DFT results

(101) face of α-cristobalite (SiO2) bearing 4.9 single silanols (≡Si–OH) per square nanometre, reaction O-Sn(OMe)3* + H2O → O-Sn(OH)(OMe)2* + MeOH (co-reactant's ligand exchange; following O-H* + Sn(OMe)4 → O-Sn(OMe)3* + MeOH; the grafted Sn is bonded to one O and one OH of the surface), 1.63 nm² supercell by r2SCAN+rVV10 -> highest occupied level of the slab (before the step, relative to vacuum) -6.70 eV, lowest unoccupied level of the slab (before the step, relative to vacuum) -2.82 eV, change in the cell's outward dipole (at the transition state, from the surface before the step) 0.21 e Å
H/Ge(111) at a coverage of one H on every top-layer Ge atom, etch step (*Ge)2GeF2 → the surface without it + GeF2(g) (GeF2 leaving; once the site has reacted with 1 HF), 1.25 nm² surface cell by r2SCAN+rVV10 (remark: its k-points omit Γ, so the gap may be too wide) -> highest occupied level of the slab (before the step, relative to vacuum) -5.20 eV, lowest unoccupied level of the slab (before the step, relative to vacuum) -3.65 eV, highest occupied level of the slab (after the step, with any gaseous product gone, relative to vacuum) -4.78 eV, lowest unoccupied level of the slab (after the step, with any gaseous product gone, relative to vacuum) -4.37 eV